YMg4Ag [Pmma] by DFT (r2SCAN) → DOS at the Fermi level 0.49 per eV per atom
monoclinic GaCuCa2 [P21/m] by DFT (r2SCAN) → DOS at the Fermi level 0.50 per eV per atom
trigonal Bi3Ba9N2 [P-3m1] by r2SCAN+rVV10 → DOS at the Fermi level 0.52 per eV per atom
BaRuGaP [P4/nmm] by DFT (r2SCAN) → DOS at the Fermi level 0.31 per eV per atom